intermetallic La2PtAgZn (P21/m, monoclinic)
functional: r²SCAN
stiffness coefficient c11: 64.0 GPa
stiffness coefficient c12: 46.1 GPa
stiffness coefficient c13: 39.5 GPa
stiffness coefficient c22: 91.8 GPa
stiffness coefficient c23: 52.1 GPa
stiffness coefficient c33: 70.0 GPa

intermetallic Pt3Zn2Al (Cmmm, orthorhombic)
functional: r²SCAN
stiffness coefficient c44: 80.8 GPa
stiffness coefficient c55: 81.8 GPa
stiffness coefficient c66: 128 GPa

Ba2Pd2Ge (Fdd2)
functional: r²SCAN
stiffness coefficient c44: 17.2 GPa
stiffness coefficient c55: 17.4 GPa
stiffness coefficient c66: 26.0 GPa

C12H6MnN2O4 (C2/c, monoclinic)
functional: r2SCAN+rVV10
stiffness coefficient c44: 3.2 GPa
stiffness coefficient c55: 3.9 GPa
stiffness coefficient c66: 24.5 GPa
stiffness coefficient c15: -1.6 GPa
stiffness coefficient c25: -0.7 GPa
stiffness coefficient c35: -3.9 GPa

Mg2ScNb3N6 (magnesium scandium niobium nitride) (C2/m, monoclinic)
functional: r²SCAN
stiffness coefficient c11: 452 GPa
stiffness coefficient c12: 129 GPa
stiffness coefficient c13: 135 GPa
stiffness coefficient c22: 444 GPa
stiffness coefficient c23: 133 GPa
stiffness coefficient c33: 448 GPa

intermetallic YAu2Ga2 (I4/mmm, tetragonal)
functional: r²SCAN
stiffness coefficient c11: 113 GPa
stiffness coefficient c12: 102 GPa
stiffness coefficient c13: 98.8 GPa
stiffness coefficient c33: 149 GPa
stiffness coefficient c44: 36.5 GPa
stiffness coefficient c66: 41.5 GPa

ScTa2C3 (scandium tantalum carbide) (Immm, orthorhombic)
functional: r²SCAN
stiffness coefficient c11: 565 GPa
stiffness coefficient c12: 120 GPa
stiffness coefficient c13: 163 GPa
stiffness coefficient c22: 622 GPa
stiffness coefficient c23: 113 GPa
stiffness coefficient c33: 560 GPa

BaCuO2(O2) (P-1, triclinic)
functional: r²SCAN
stiffness coefficient c11: 66.8 GPa
stiffness coefficient c12: 48.4 GPa
stiffness coefficient c13: 29.8 GPa
stiffness coefficient c22: 104 GPa
stiffness coefficient c23: 41.4 GPa
stiffness coefficient c33: 63.8 GPa

C8H16CoO12 (P-1, triclinic)
functional: r2SCAN+U+rVV10
stiffness coefficient c45: 0.5 GPa
stiffness coefficient c46: 3.3 GPa
stiffness coefficient c56: -2.0 GPa

Y6Ge3AsS2 (C2/m)
functional: r²SCAN
stiffness coefficient c11: 173 GPa
stiffness coefficient c12: 33.2 GPa
stiffness coefficient c13: 27.2 GPa
stiffness coefficient c22: 116 GPa
stiffness coefficient c23: 73.9 GPa
stiffness coefficient c33: 124 GPa

In2MoO6 (indium molybdenum oxide) (P42/mnm, tetragonal)
functional: r²SCAN
stiffness coefficient c11: 229 GPa
stiffness coefficient c12: 172 GPa
stiffness coefficient c13: 136 GPa
stiffness coefficient c33: 378 GPa
stiffness coefficient c44: 68.3 GPa
stiffness coefficient c66: 163 GPa

Cu2HgSiS4 (Pmn21)
functional: r²SCAN
stiffness coefficient c44: 26.2 GPa
stiffness coefficient c55: 26.8 GPa
stiffness coefficient c66: 27.2 GPa